| Crystal | Case | Method | Remark | Result |
|---|---|---|---|---|
| a-In–Ga–Zn–O with cation ratio In:Ga:Zn = 2:1:2 | O atom (of a hydroxyl; neighbours Zn at 2.07 Å (which has 4 O), In at 2.13 Å (6 O), In at 2.19 Å (5 O); H at 0.998 Å; 1.0 Å from the defect) at interstitial H (charge +1; as a hydroxyl; nearest metals Zn at 2.4 Å, Zn at 2.4 Å, In at 2.5 Å, In at 2.6 Å and Ga at 2.7 Å), 1 eV broadening, energy scale calibrated to ZnO's measured peak | r2SCAN with half a core hole | such values missed their lab check; a learned potential made the glass | onset energy of the oxygen K-edge NEXAFS spectrum at the 0.25 Mb level 533.90 eV; centroid energy of the O K-edge absorption spectrum between 528 and 548 eV 540.30 eV; oxygen K-edge absorption peak energy (1st of 3 peaks) 535.5 eV; absorption peak position E_peak at the O K edge (peak 2 of 3) 537.7 eV; energy of the 3rd of 3 absorption maxima at the oxygen K edge 540.1 eV |
| a-Ga-Zn-O (cation ratio Ga:Zn = 1:1) | O atom (neighbours Ga at 1.84 Å (which has 4 O), Zn at 2.01 Å (4 O), Zn at 2.04 Å (4 O), Ga at 2.22 Å (5 O)), defect-free, quenched sample 7, 1 eV broadening, energy scale calibrated to ZnO's measured peak | r2SCAN with half a core hole | such values missed their lab check; a learned potential made the glass | onset energy of the oxygen K-edge NEXAFS spectrum at the 0.25 Mb level 532.33 eV; centroid energy of the O K-edge absorption spectrum between 528 and 548 eV 538.89 eV; oxygen K-edge absorption peak energy (1st of 3 peaks) 535.0 eV; absorption peak position E_peak at the O K edge (peak 2 of 3) 543.6 eV; energy of the 3rd of 3 absorption maxima at the oxygen K edge 547.1 eV |
| a-In-Ga-O (cation ratio In:Ga = 3:1) | O atom (neighbours Ga at 1.89 Å (which has 4 O), Ga at 1.93 Å (4 O), In at 2.30 Å (6 O), In at 2.32 Å (5 O)), defect-free, quenched sample 6, 1 eV broadening, energy scale calibrated to ZnO's measured peak | LAK with a full core hole on r2SCAN geometries | such values missed their lab check; a learned potential made the glass | onset energy of the oxygen K-edge NEXAFS spectrum at the 0.25 Mb level 532.94 eV; centroid energy of the O K-edge absorption spectrum between 528 and 548 eV 538.27 eV; oxygen K-edge absorption peak energy (1st of 2 peaks) 534.9 eV; absorption peak position E_peak at the O K edge (peak 2 of 2) 546.3 eV |
| a-In-Ga-O (cation ratio In:Ga = 2:1) | O atom (neighbours Ga at 1.84 Å (which has 5 O), In at 2.10 Å (5 O), In at 2.52 Å (7 O), In at 2.57 Å (6 O)), defect-free, quenched sample 4, 1 eV broadening, energy scale calibrated to ZnO's measured peak | r2SCAN with a full core hole | such values missed their lab check; a learned potential made the glass | onset energy of the oxygen K-edge NEXAFS spectrum at the 0.25 Mb level 531.42 eV; centroid energy of the O K-edge absorption spectrum between 528 and 548 eV 538.48 eV; oxygen K-edge absorption peak energy (1st of 3 peaks) 532.9 eV; absorption peak position E_peak at the O K edge (peak 2 of 3) 537.5 eV; energy of the 3rd of 3 absorption maxima at the oxygen K edge 541.6 eV |
| a-Ga-Zn-O (cation ratio Ga:Zn = 1:2) | O atom (neighbours Ga at 1.87 Å (which has 4 O), Zn at 1.99 Å (4 O), Zn at 2.12 Å (4 O), Zn at 2.16 Å (4 O)), defect-free, quenched sample 1, 1 eV broadening, energy scale calibrated to ZnO's measured peak | r2SCAN with a full core hole | such values missed their lab check; a learned potential made the glass | onset energy of the oxygen K-edge NEXAFS spectrum at the 0.25 Mb level 532.60 eV; centroid energy of the O K-edge absorption spectrum between 528 and 548 eV 538.24 eV; oxygen K-edge absorption peak energy (1st of 2 peaks) 534.0 eV; absorption peak position E_peak at the O K edge (peak 2 of 2) 543.9 eV |
| a-Ga-Zn-O (cation ratio Ga:Zn = 5:1) | O atom (neighbours Ga at 1.81 Å (which has 4 O), Ga at 1.82 Å (4 O), Zn at 2.09 Å (4 O)), defect-free, quenched sample 8, 1 eV broadening, energy scale calibrated to ZnO's measured peak | r2SCAN with a full core hole | such values missed their lab check; a learned potential made the glass | onset energy of the oxygen K-edge NEXAFS spectrum at the 0.25 Mb level 532.53 eV; centroid energy of the O K-edge absorption spectrum between 528 and 548 eV 538.85 eV; oxygen K-edge absorption peak energy (1st of 2 peaks) 534.7 eV; absorption peak position E_peak at the O K edge (peak 2 of 2) 538.3 eV |
| a-In-Zn-O (cation ratio In:Zn = 1:3) | O atom (neighbours Zn at 1.90 Å (which has 4 O), Zn at 1.95 Å (4 O), Zn at 2.01 Å (4 O), In at 2.16 Å (5 O)), defect-free, quenched sample 7, 1 eV broadening, energy scale calibrated to ZnO's measured peak | r2SCAN with half a core hole | such values missed their lab check; a learned potential made the glass | onset energy of the oxygen K-edge NEXAFS spectrum at the 0.25 Mb level 531.99 eV; centroid energy of the O K-edge absorption spectrum between 528 and 548 eV 538.82 eV; oxygen K-edge absorption peak energy (1st of 2 peaks) 537.3 eV; absorption peak position E_peak at the O K edge (peak 2 of 2) 543.5 eV |
| a-Ga-Zn-O (cation ratio Ga:Zn = 1:5) | O atom (neighbours Ga at 1.82 Å (which has 4 O), Zn at 1.99 Å (4 O), Zn at 2.07 Å (4 O), Zn at 2.10 Å (4 O)), defect-free, quenched sample 5, 1 eV broadening, energy scale calibrated to ZnO's measured peak | r2SCAN with half a core hole | such values missed their lab check; a learned potential made the glass | onset energy of the oxygen K-edge NEXAFS spectrum at the 0.25 Mb level 532.48 eV; centroid energy of the O K-edge absorption spectrum between 528 and 548 eV 539.04 eV; oxygen K-edge absorption peak energy (1st of 3 peaks) 535.1 eV; absorption peak position E_peak at the O K edge (peak 2 of 3) 538.4 eV; energy of the 3rd of 3 absorption maxima at the oxygen K edge 545.4 eV |
| a-In–Ga–Zn–O with cation ratio In:Ga:Zn = 3:1:2 | O atom (neighbours Ga at 1.84 Å (which has 4 O), Zn at 1.95 Å (4 O), Ga at 1.96 Å (5 O); 2.96 Å from the defect) at an O vacancy (charge 0; the missing O was bonded to 1 In, 1 Ga and 2 Zn; nearest metals In at 1.4 Å, Zn at 1.8 Å, Zn at 2.6 Å, Ga at 3.0 Å and Ga at 3.6 Å), 1 eV broadening, energy scale calibrated to ZnO's measured peak | r2SCAN with half a core hole | such values missed their lab check; a learned potential made the glass | onset energy of the oxygen K-edge NEXAFS spectrum at the 0.25 Mb level 532.37 eV; centroid energy of the O K-edge absorption spectrum between 528 and 548 eV 538.89 eV; photon energy at the only peak of the oxygen K-edge X-ray absorption spectrum 534.9 eV |
| a-In-Ga-O (cation ratio In:Ga = 1:5) | O atom (of those within 4 Å) whose 1s level changes most at an O vacancy (charge 0) | r2SCAN with a full core hole | such values missed their lab check; a learned potential made the glass; some sites include a lasting rearrangement of the glass | O K-edge absorption onset averaged over the 11 sites bonded to 1 In and 2 Ga (0.25 Mb threshold, 1 eV broadening, calibrated to the measured ZnO peak) 532.06 eV; O K-edge XAS centroid (528–548 eV, 1 eV broadening, calibrated to the measured ZnO peak, averaged over 32 sites) 538.76 eV; O K-edge XANES centroid energy (min. of 32 sites, range 528–548 eV, broadening 1 eV, calibrated to the expt. ZnO peak) 538.15 eV; highest of 32 site-resolved oxygen K-edge absorption centroids (taken from 528 to 548 eV, spectra broadened by 1 eV and calibrated to the experimental ZnO peak) 539.25 eV; 1-standard-deviation spread in the center of gravity of the O K-edge absorption spectrum over 32 sites 0.25 eV; O K-edge XAS centroid (528–548 eV, 1 eV broadening, calibrated to the measured ZnO peak, averaged over the 4 O sites bonded to 2 Ga) 538.74 eV |
| amorphous In-Zn oxide (In:Zn = 5:1) | O atom (neighbours In at 2.11 Å (which has 5 O), In at 2.25 Å (6 O), In at 2.30 Å (5 O), In at 2.34 Å (6 O); 2.25 Å from the defect) at an O vacancy (charge +2; the missing O was bonded to 4 In; nearest metals In at 2.3 Å, In at 2.7 Å, In at 2.7 Å, In at 2.8 Å and In at 3.4 Å), 1 eV broadening, energy scale calibrated to ZnO's measured peak | r2SCAN with half a core hole | such values missed their lab check; a learned potential made the glass | onset energy of the oxygen K-edge NEXAFS spectrum at the 0.25 Mb level 531.35 eV; centroid energy of the O K-edge absorption spectrum between 528 and 548 eV 537.63 eV; oxygen K-edge absorption peak energy (1st of 2 peaks) 533.2 eV; absorption peak position E_peak at the O K edge (peak 2 of 2) 536.6 eV |
| a-In–Ga–Zn–O with cation ratio In:Ga:Zn = 1:1:2 | O atom (neighbours Ga at 1.83 Å (which has 4 O), Zn at 1.98 Å (4 O), In at 2.11 Å (5 O)), defect-free, quenched sample 8, 1 eV broadening, energy scale calibrated to ZnO's measured peak | r2SCAN with a full core hole | such values missed their lab check; a learned potential made the glass | onset energy of the oxygen K-edge NEXAFS spectrum at the 0.25 Mb level 531.75 eV; centroid energy of the O K-edge absorption spectrum between 528 and 548 eV 538.64 eV; oxygen K-edge absorption peak energy (1st of 2 peaks) 533.9 eV; absorption peak position E_peak at the O K edge (peak 2 of 2) 536.9 eV |
| a-In-Ga-O (cation ratio In:Ga = 1:2) | O atom (neighbours Ga at 1.87 Å (which has 4 O), Ga at 1.89 Å (4 O), Ga at 1.93 Å (4 O); 1.67 Å from the defect) at an O vacancy (charge +2; the missing O was bonded to 1 In and 2 Ga; nearest metals Ga at 2.0 Å, Ga at 2.1 Å, In at 2.2 Å, Ga at 3.3 Å and Ga at 3.5 Å), 1 eV broadening, energy scale calibrated to ZnO's measured peak | LAK with a full core hole on r2SCAN geometries | such values missed their lab check; a learned potential made the glass | onset energy of the oxygen K-edge NEXAFS spectrum at the 0.25 Mb level 533.13 eV; centroid energy of the O K-edge absorption spectrum between 528 and 548 eV 538.65 eV; oxygen K-edge absorption peak energy (1st of 2 peaks) 535.1 eV; absorption peak position E_peak at the O K edge (peak 2 of 2) 537.4 eV |
| amorphous In-Ga-Zn oxide (In:Ga:Zn = 2:1:1) | O atom (neighbours Ga at 1.84 Å (which has 5 O), Zn at 1.87 Å (4 O), Zn at 1.89 Å (4 O)), defect-free, quenched sample 6, 1 eV broadening, energy scale calibrated to ZnO's measured peak | r2SCAN with a full core hole | such values missed their lab check; a learned potential made the glass | onset energy of the oxygen K-edge NEXAFS spectrum at the 0.25 Mb level 532.73 eV; centroid energy of the O K-edge absorption spectrum between 528 and 548 eV 538.94 eV; oxygen K-edge absorption peak energy (1st of 3 peaks) 534.9 eV; absorption peak position E_peak at the O K edge (peak 2 of 3) 537.4 eV; energy of the 3rd of 3 absorption maxima at the oxygen K edge 542.2 eV |
| a-In–Ga–Zn–O with cation ratio In:Ga:Zn = 3:2:1 | O atom (of those within 4 Å) whose 1s level changes most at an O vacancy (charge +2) | r2SCAN with half a core hole | such values missed their lab check; a learned potential made the glass; some sites aren't minima in HSE06; some sites include a lasting rearrangement of the glass | arithmetic mean of the oxygen K-edge onsets of 36 sites (defined at 0.25 Mb, 1 eV spectral broadening, energy axis calibrated with the measured ZnO peak) 531.72 eV; O K-edge onset (σ = 0.25 Mb, 1 eV broadening, calibrated to expt. ZnO peak, min. of 36 sites) 530.40 eV; highest O K-edge XAS onset energy among 36 sites (at a cross section of 0.25 Mb, broadened by 1 eV, aligned to the experimental ZnO peak) 532.88 eV; 1σ scatter of the O K-edge XAS onset over 36 sites 0.62 eV; O K-edge absorption onset averaged over the 4 sites bonded to 2 In and 1 Ga (0.25 Mb threshold, 1 eV broadening, calibrated to the measured ZnO peak) 531.53 eV; O K-edge onset for O bonded to 2 In + 1 Ga + 1 Zn (σ = 0.25 Mb, 1 eV broadening, calibrated to expt. ZnO peak, avg. of 5 sites) 532.02 eV |
| a-In-Zn-O (cation ratio In:Zn = 1:5) | O atom (neighbours Zn at 1.96 Å (which has 4 O), Zn at 1.98 Å (4 O), Zn at 2.13 Å (4 O), In at 2.17 Å (5 O); 2.84 Å from the defect) at an O vacancy (charge 0; the missing O was bonded to 4 Zn; nearest metals Zn at 1.7 Å, Zn at 1.9 Å, Zn at 2.1 Å, Zn at 2.8 Å and Zn at 2.9 Å), 1 eV broadening, energy scale calibrated to ZnO's measured peak | r2SCAN with half a core hole | such values missed their lab check; a learned potential made the glass; it may ionize in a larger cell | onset energy of the oxygen K-edge NEXAFS spectrum at the 0.25 Mb level 531.48 eV; centroid energy of the O K-edge absorption spectrum between 528 and 548 eV 538.40 eV; oxygen K-edge absorption peak energy (1st of 5 peaks) 532.8 eV; absorption peak position E_peak at the O K edge (peak 2 of 5) 534.5 eV; energy of the 3rd of 5 absorption maxima at the oxygen K edge 537.7 eV; energy of the 4th of 5 peaks in the oxygen K-edge X-ray absorption spectrum 542.6 eV |